{"compound": "ZrCu2Te3 (001)", "space_group": "#12", "system": "14.3 Å film", "method": "PBEsol", "work function [eV]": 4.21}
{"compound": "Fe2LaSi", "space_group": "#160", "method": "PET-OMat-S (machine-learned potential)", "formation energy [eV per atom]": -0.37}
{"compound": "Hf4FeSi", "space_group": "P4/mcc", "method": "SevenNet-l3i5 (machine-learned potential)", "volume [Å³ per atom]": 18.6}
{"compound": "Sc2BiY5O12", "space_group": "#1", "method": "r²SCAN", "formation energy [eV per atom]": -3.59}
{"compound": "NiCu2Al2", "system": "(0001) film, about 10 Å thick (on the ordered crystal's own axes), with Mg for the outermost Al", "method": "HSE12s", "remark": "doubtful", "largest spin moment on one atom [μB]": 1.352}
{"compound": "Al2Cu5Si (100)", "space_group": "#139", "system": "3.8 Å film", "method": "HSE06", "work function [eV]": 4.39}
{"compound": "Ca5Ag4Zn", "space_group": "P4/mmm", "system": "(101) surface, 7.2 Å film", "method": "BEEF-vdW", "density of states within about 0.2 eV of the Fermi level [states/eV per atom]": 0.658}
{"compound": "Al2SbP", "space_group": "I-42d", "method": "HSE06", "formation energy [eV per atom]": -0.36}
{"compound": "ZnVHf2", "space_group": "#123", "method": "PET-OMat-S (machine-learned potential)", "volume [Å³ per atom]": 18.2}
{"compound": "PdCaF4", "space_group": "#140", "method": "r2SCAN0", "remark": "doubtful", "calculated widest gap near the Fermi level [eV]": 4.558}
{"compound": "CuRb4Si2O7", "space_group": "#2", "system": "S_O (site 3 of 4), 1 in 14", "method": "HSE06", "calculated widest gap near the Fermi level [eV]": 3.615, "calculated gap between filled and empty levels [eV]": 3.615, "net spin moment of the cell [μB]": 2, "largest spin moment on one atom [μB]": 0.692}
{"compound": "LaGe2NbO8", "space_group": "I-4", "system": "neutral Nb vacancy, 60-atom cell", "method": "HSE12", "calculated widest gap near the Fermi level [eV]": 2.794, "calculated gap between filled and empty levels [eV]": 0.473, "net spin moment of the cell [μB]": 3, "largest spin moment on one atom [μB]": 0.609}
{"compound": "Lu2Ni2In", "system": "(100) film, about 7 Å thick, with La for the outermost Lu", "method": "BEEF-vdW", "density of states within about 0.2 eV of the Fermi level [states/eV per atom]": 0.682}
{"compound": "SnSr2I6", "space_group": "#12", "system": "2D sheet, 2 layers", "method": "r2SCAN+D3(BJ)", "mean electron effective mass [electron masses]": 0.51}
{"compound": "CaPdBi", "system": "(100) film, about 11 Å thick (on the ordered crystal's own axes), with Sb for the outermost Bi", "method": "HSE12", "calculated band gap [eV]": 0.00}
{"compound": "ordered Hf1.5Zr0.5NbN3", "space_group": "#187", "method": "PBEsol", "density of states within about 0.4 eV of the Fermi level [states/eV per atom]": 0.335}